CaAs2O6 in P63/mcm, no. 193, for T = 300 K by DFT-r2SCAN → lattice thermal conductivity 19 W/(m K), isotopically pure lattice thermal conductivity 19 W/(m K), lattice thermal conductivity in 100 nm grains 11 W/(m K), lattice thermal diffusivity 7.6 mm²/s, isochoric heat capacity 2.47 MJ/(m³ K), heat capacity weighted anharmonic linewidth percent of frequency 0.83
Mn2GeSe4 olivine, for T = 600 K by DFT-r2SCAN → lattice thermal conductivity (a) 0.69 W/(m K), lattice thermal conductivity (b) 0.91 W/(m K), lattice thermal conductivity (c) 1.2 W/(m K)
Nd3AgSiSe7 in P63, no. 173, for T = 600 K by r²SCAN+rVV10 → lattice thermal conductivity (a) 0.77 W/(m K), lattice thermal conductivity (b) 0.77 W/(m K), lattice thermal conductivity (c) 1.2 W/(m K)
SnGeO3 in R-3, no. 148, for T = 300 K by r²SCAN+rVV10 → lattice thermal conductivity 21 W/(m K), isotopically pure lattice thermal conductivity 21 W/(m K), lattice thermal conductivity in 100 nm grains 7.9 W/(m K), lattice thermal diffusivity 9.8 mm²/s, isochoric heat capacity 2.12 MJ/(m³ K), heat capacity weighted anharmonic linewidth percent of frequency 1.1
BaSrGa4O8 in Imm2, no. 44, for T = 600 K by DFT-r2SCAN → lattice thermal conductivity (a) 1.3 W/(m K), lattice thermal conductivity (b) 1.4 W/(m K), lattice thermal conductivity (c) 1.3 W/(m K)
CoAl4B2O10 in P21/c, no. 14, for T = 600 K by r²SCAN+U → lattice thermal conductivity 6.0 W/(m K), isotopically pure lattice thermal conductivity 6.1 W/(m K), lattice thermal conductivity in 100 nm grains 5.0 W/(m K), lattice thermal diffusivity 1.4 mm²/s, isochoric heat capacity 4.25 MJ/(m³ K), heat capacity weighted anharmonic linewidth percent of frequency 2.3
Ba2MnTiO6 in R-3m, no. 166, for T = 300 K by r²SCAN+U → lattice thermal conductivity 5.4 W/(m K), isotopically pure lattice thermal conductivity 5.4 W/(m K), lattice thermal conductivity in 100 nm grains 3.7 W/(m K), lattice thermal diffusivity 2.1 mm²/s, isochoric heat capacity 2.53 MJ/(m³ K), heat capacity weighted anharmonic linewidth percent of frequency 2.0
YMnTeO6 in C2/c, no. 15, for T = 300 K by r²SCAN+U → lattice thermal conductivity (a) 8.4 W/(m K), lattice thermal conductivity (b) 8.7 W/(m K), lattice thermal conductivity (c) 6.8 W/(m K)